Simulation summary

Compound; Symmetry; Case; Functional; Remark; Bulk modulus B0 [GPa]
Al1 Na1 S4 Sn1; I-4; -; GGA-PBEsol; -; 21
Rb2SCl4IBr; I4mm; -; PET-MAD-S 1.6 (machine-learned potential); -; 13
SrLaAgAl; F-43m; -; MACE-MPA-0 (machine-learned potential); -; 35
L21 ZrCu2In; -; at 4 GPa; PET-OMAD-S (machine-learned potential); -; 138
ordered Al0.25Ga0.75P0.5As0.25Sb0.25; Pmm2; -; PET-MAD-S 1.6+D3(BJ) (machine-learned potential); -; 69
Ag1 Sn1 Ta6; Pm-3; -; SevenNet-0 (machine-learned potential); doubtful: the cell is unstable against strain in DFT; 204
La2CdCuSi2; P-6m2; -; MACE-MPA-0 (machine-learned potential); -; 66
H4 La1 Lu1; P4/nmm; 2 + 2 superlattice; GGA-PBEsol; -; 79
Ag2 S1 Se3 Si1 Zn1; Cm; -; PET-OMat-S (machine-learned potential); -; 53
Mo1 Ni2; Cmcm; -; GGA-PBEsol; -; 260
N3 Ta1 Ti2; P6_3mc; -; GGA-PBEsol; -; 226
Ge2 Pb1 Si2; R3m; -; SevenNet-l3i5 (machine-learned potential); -; 52
H6 Rb1 Ru1 Y1; F-43m; -; MACE-MPA-0 (machine-learned potential); doubtful: the cell is unstable against strain in DFT; 59
KNa2Sb; R3m; -; PET-MAD-S 1.6 (machine-learned potential); -; 12
Cu1 Ga1 N1 Sr1; P4/nmm; -; GGA-PBEsol; -; 85
Sr2ZnO3; Pnma; -; GGA-PBEsol; -; 96
LiMgSb; P63mc; -; PET-OMat-S (machine-learned potential); -; 30
Cu2InBTe4; I-4; -; GGA-PBEsol; -; 62
As4 Mg2 Sr3; C2/m; -; PET-OMat-S (machine-learned potential); -; 41
O6 Pb1 Sc2 Sn1; R3; -; GGA-PBEsol; -; 146
BaSr2Tl3S3Cl3; Cm; -; rVV10; -; 26
NiRh2Zn3; P4/mmm; -; GGA-PBEsol; -; 190
Hf2Cr3Pt; R-3m; -; PET-OMat-S (machine-learned potential); -; 175
ordered K0.5Rb0.5CaAs0.5Sb0.5; P4mm; -; DFT-LDA; -; 23
Al3 In1 La3 Mg2 Y3; Imm2; -; GGA-PBEsol; -; 54
La3AlO; P4/mmm; -; MACE-MPA-0 (machine-learned potential); -; 56
ordered Mg0.2Cd0.2Zn0.6S; R3m; -; GGA-PBEsol; -; 69
Ag4 Al1; Immm; -; EAM (force field); -; 97
IrPtSi2; Pmn21; -; GGA-PBEsol; -; 222
Br3 Cd1 Cl1 K2; Cm; -; GGA-PBEsol; -; 16
Ag1 O1 Sc1; P4/nmm; -; GGA-PBEsol; -; 88
C1 Sb2 Sc2 Y2; I4/mmm; -; PET-OMAD-S (machine-learned potential); -; 76